Computed values

the reaction CH3N(CH3)NH* → N(CH3)2* + NH* on N-terminated ε-TaN(10-11) | harmonic transition-state theory on optB88-vdW//rev-vdW-DF2 (remark: the same calculation in rev-vdW-DF2 missed its lab check on barriers) | log10(kf/s⁻¹) at 200 °C: 11.8 | log10(kf/s⁻¹) at 300 °C: 12.2 | log10(kf/s⁻¹) at 400 °C: 12.4 | log10 of the reverse rate coefficient in s⁻¹ per surface site at 300 °C, for unit coverages of the reacting species: -12.2
reaction SiHI2* → SiHI* + I* on Si-terminated ZrSi2(021) (axes c < a < b) | optB88-vdW//rev-vdW-DF2 (remark: the same calculation in rev-vdW-DF2 missed its lab check) | forward activation barrier from the adsorbed reactant: 0.09 eV
gas-phase dissociation RhH(chd)⁻ → Rh(chd)⁻ + H, chd: 1,3-cyclohexadiene | ωB97M-V//ωB97X-D3(BJ) (remark: not checked against measurements) | ΔE_diss(0 K): 3.41 eV
Ru(CH2CHCH2)* on Ru(0001) | rev-vdW-DF2 | nearest-neighbour distance from adsorbate Ru to surface Ru: 2.33 Å | longest ruthenium-carbon bond length in the adsorbate: 2.21 Å | C–H bond length in the adsorbate: 1.09 Å | d_C–C of the adsorbed species: 1.42 Å
amorphous In-Zn-O with In:Zn = 1:1, O atom (bonded to 4 In; 2.85 Å from the defect) at interstitial H (charge +1; as a hydroxyl; nearest metals In at 2.3 Å, Zn at 2.5 Å, In at 2.6 Å, In at 2.6 Å and In at 2.9 Å) | HSE06 on r²SCAN geometries (remark: such values missed their lab check; a learned potential made the glass) | ¹⁷O quadrupole coupling C_Q (eQV_zz/h): -1.61 MHz
a-HfO2 with a surface OH coverage of 6.7 per nm², reaction O-H* + HfCp(OMe)3 → O-Hf(C5H5)(OMe)2* + MeOH (HfCp(OMe)3 = (cyclopentadienyl)trimethoxohafnium), 1.19 nm² supercell, gas pressure 10 Pa | transition-state theory on optB88-vdW//r²SCAN+rVV10 (remark: r2SCAN+rVV10 missed its lab check on sticking probabilities; includes a surface proton's move; one patch of a glass that a learned potential made) | log10(net TOF / s⁻¹) at 150 °C, without competing reactions: 3.6 | log10(net TOF / s⁻¹) at 250 °C, without competing reactions: 4.1 | log10(net TOF / s⁻¹) at 350 °C, without competing reactions: 4.1 | log10(net TOF / s⁻¹) at 450 °C, without competing reactions: 4.0
tetragonal ZrO2 (P42/nmc) in which strontium takes 6.25% of the metal sites by successively filling neighboring metal planes normal to the polar phase's c axis and is compensated by vacancies at 3.12% of the oxygen positions, supercell of Zr30Sr2O62, σij = 0 for all components | LDA (remark: not checked against measurements; the tetragonal cell is distorted, and is tetragonal only on average) | tr(ε∞)/3: 5.39
ZnO (P63mc) with I on 6.25% of the O sites (2.6×10²¹ cm⁻³), periodic array of neutral dopants, at the undoped r2SCAN lattice, no spin-orbit coupling | r2SCAN (remark: not checked against measurements) | doping shift ΔEv of the lowest-energy component of the split VB edge: -0.158 eV | VBM spectral weight (lowest split component): 13 % | energy of the second-lowest VBM-derived level in the doped crystal relative to the undoped VBM: 0.111 eV | share of the valence-band-edge spectral weight in the second-lowest split level: 64 %
amorphous InGaZnO4 with a low mass density of 5.53 g cm⁻³, O atom (neighbours In at 2.07 Å (which has 6 O), In at 2.10 Å (5 O), In at 2.12 Å (5 O); 2.43 Å from the defect) at an O vacancy (charge +2; the missing O was bonded to 2 In, 1 Ga and 1 Zn; nearest metals Zn at 2.2 Å, In at 2.5 Å, In at 2.6 Å, Ga at 3.0 Å and Ga at 3.3 Å), 1 eV broadening, energies calibrated against the measured ZnO peak | LAK with a full core hole on r²SCAN geometries (remark: such values missed their lab check; a learned potential made the glass; includes a lasting rearrangement of the glass) | leading-edge position of the O K-edge XAS at σ_abs = 0.25 Mb: 530.72 eV | center of mass of the O K-edge XAS spectrum between 528 and 548 eV: 538.18 eV | energy position of peak 1 of 2 in the O K-edge X-ray absorption near-edge structure: 533.0 eV | O K-edge absorption peak energy (2nd of 2 peaks): 538.7 eV
gas-phase reaction Al(CH3CH(CH2)CH3)2(MeCp) → Al(MeCp) + CH3CH(CH3)CH2CH2CH(CH3)CH3 | ωB97M-V//PBE0-D3(BJ) (remark: not checked against measurements) | ΔHr(T = 298 K): 32.5 kJ mol⁻¹
amorphous In-Ga-Zn oxide (In:Ga:Zn = 1:1:2), O atom (bonded to 3 In and 1 Zn at 1.97 to 2.22 Å), defect-free, quenched sample 4 | r²SCAN with semicore states (remark: such values missed their lab check; a learned potential made the glass) | ¹⁷O quadrupole coupling C_Q (eQV_zz/h): -2.96 MHz
fragmentation of surface-bound CH3C(C)(CH2)NH2 into surface-bound CH3C(C)CH2 and NH2 on the (001) face of beta-Mo2N terminated by molybdenum and nitrogen | optB88-vdW//rev-vdW-DF2 (remark: the same calculation in rev-vdW-DF2 missed its lab check) | forward activation barrier from the adsorbed reactant: 0.95 eV